InAl2GaO6 (Cm), +2% biaxial strain parallel to (001) by PBE → energy relative to the unstrained cell 5.170 meV/atom, mean in-plane stress, positive in tension 4.260 GPa
nickel monoxide (NiO), isolated sheet, ΔL/L0 = +1.6% along the in-plane direction orthogonal to a shortest lattice vector, other dimensions clamped by rigid-ion Morse (force field) → energy relative to the unstrained cell 4.114 meV/atom, uniaxial stress, positive in tension 2.015 N/m
BST 50/50 (BaSrTi2O6) (P4/mmm), -1.2% [100] uniaxial strain by RPBE → energy relative to the unstrained cell 1.573 meV/atom, uniaxial stress, positive in tension -3.293 GPa
spinel disodium molybdate, -1.5% biaxial strain parallel to (111) by PBE → energy relative to the unstrained cell 2.126 meV/atom, mean in-plane stress, positive in tension -1.468 GPa
Mo2WSi6 (C222), +2% biaxial strain parallel to (010) by PBEsol → energy relative to the unstrained cell 16.34 meV/atom, mean in-plane stress, positive in tension 9.794 GPa
Al3GaO6 (Cm), +0.75% biaxial strain parallel to (001) by PBEsol → energy relative to the unstrained cell 1.134 meV/atom, mean in-plane stress, positive in tension 2.814 GPa
rhombohedral elemental antimony, +2.25% biaxial strain in (11-20), no Poisson relaxation by PBEsol (remark: doubtful) → energy relative to the unstrained cell 7.858 meV/atom
InSc3N4 (Cmmm), +2% [001] uniaxial strain by SevenNet-0 (machine-learned potential) → energy relative to the unstrained cell 3.645 meV/atom, uniaxial stress, positive in tension 4.926 GPa
zinc-blende cadmium(II) sulfide, -1% [111] uniaxial strain by PBE → energy relative to the unstrained cell 0.603 meV/atom, uniaxial stress, positive in tension -0.669 GPa
Cu2AgCo2 (R-3m), +1.2% biaxial strain parallel to (0001) by EAM (force field) → energy relative to the unstrained cell 2.485 meV/atom, mean in-plane stress, positive in tension 2.503 GPa
cubic LaAlO3 (Pm-3m), -0.5% biaxial strain in the (001) plane by LAK → energy relative to the unstrained cell 0.905 meV/atom, mean in-plane stress, positive in tension -1.990 GPa
In2AsP (P-4m2), +2% [001] uniaxial strain by PBE → energy relative to the unstrained cell 1.765 meV/atom, uniaxial stress, positive in tension 1.036 GPa
yttrium hafnate pyrochlore, -3% biaxial strain parallel to (001) by PBEsol → energy relative to the unstrained cell 27.94 meV/atom, mean in-plane stress, positive in tension -11.88 GPa
2H-elemental silver, +3% biaxial strain in (0001), no Poisson relaxation by EAM (force field) → energy relative to the unstrained cell 20.79 meV/atom, mean in-plane stress, positive in tension 5.949 GPa
TaNbAsP (Imm2), +1% uniaxial strain along [100] by PBE → energy relative to the unstrained cell 1.108 meV/atom, uniaxial stress, positive in tension 2.231 GPa, mean Fermi velocity 3.225 10⁵ m/s
TiZrHfN3 (P-6m2), -0.5% biaxial strain parallel to (0001) by PET-OMAD-S (machine-learned potential) → energy relative to the unstrained cell 0.935 meV/atom, mean in-plane stress, positive in tension -2.792 GPa
CuPt-ordered GaInAs2, -1.2% biaxial strain parallel to (0001) by PET-OMat-S (machine-learned potential) → energy relative to the unstrained cell 2.692 meV/atom, mean in-plane stress, positive in tension -1.382 GPa
HfTi (Pmm2), +1% [100] uniaxial strain by PET-OMat-S (machine-learned potential) → energy relative to the unstrained cell 0.895 meV/atom, uniaxial stress, positive in tension 1.473 GPa
PtSnS4 (P-3m1), +1% biaxial strain parallel to (0001) by r²SCAN+rVV10 → energy relative to the unstrained cell 2.467 meV/atom, mean in-plane stress, positive in tension 1.869 GPa
AlInTe2 (R-3m), -1.2% [11-20] uniaxial strain by PET-MAD-S 1.6 (machine-learned potential) → energy relative to the unstrained cell 0.764 meV/atom, uniaxial stress, positive in tension -0.699 GPa
GaScMgO4 (R3m), +1.5% [0001] uniaxial strain by PBE → energy relative to the unstrained cell 1.286 meV/atom, uniaxial stress, positive in tension 2.481 GPa
Mn4Se3Te, isolated sheet, +1.5% uniaxial strain along the shortest lattice vector by SevenNet-0 (machine-learned potential) → energy relative to the unstrained cell 0.834 meV/atom, uniaxial stress, positive in tension 0.543 N/m
hcp ruthenium metal (P6_3/mmc), +1% biaxial strain parallel to (0001) by EAM (force field) → energy relative to the unstrained cell 2.701 meV/atom, mean in-plane stress, positive in tension 1.732 GPa
HfSn2GeO8 (Pmmm), +1.6% biaxial strain in the (100) plane by r2SCAN → energy relative to the unstrained cell 6.226 meV/atom, mean in-plane stress, positive in tension 5.525 GPa
WVTi3C5 (R3m), shear strain of +4.5% between the [0001] and [1-100] directions by PET-OMAD-S (machine-learned potential) → energy relative to the unstrained cell 11.93 meV/atom, shear stress 9.057 GPa
Pt4SSe4Te3 (Pm), shear strain of +1.2% between the [010] and [001] directions by r²SCAN+D3(BJ) → energy relative to the unstrained cell 0.308 meV/atom, shear stress 0.364 GPa
silver(I) selenide (Ag2Se) (Fm-3m), +2.4% biaxial strain parallel to (001) by PBE+D3(BJ) → energy relative to the unstrained cell 0.986 meV/atom, mean in-plane stress, positive in tension 0.473 GPa
InB2AlP4 (Amm2), +1% [001] uniaxial strain by PBEsol → energy relative to the unstrained cell 0.894 meV/atom, uniaxial stress, positive in tension 1.752 GPa
W2MoO9 (Cmmm), -1.5% [001] uniaxial strain by PET-OMat-S (machine-learned potential) → energy relative to the unstrained cell 5.896 meV/atom, uniaxial stress, positive in tension -8.299 GPa
GeSiO4 (Cmmm), +3% uniaxial strain along [010] by PBE → energy relative to the unstrained cell 9.832 meV/atom, uniaxial stress, positive in tension 11.10 GPa
gadolinium copper oxide (Gd2CuO4) (I4/mmm), -1% [110] uniaxial strain by MACE-MPA-0 (machine-learned potential) → energy relative to the unstrained cell 1.134 meV/atom, uniaxial stress, positive in tension -2.795 GPa
h-boron nitride, +1% biaxial strain parallel to (0001) by rev-vdW-DF2 → energy relative to the unstrained cell 5.688 meV/atom, mean in-plane stress, positive in tension 10.29 GPa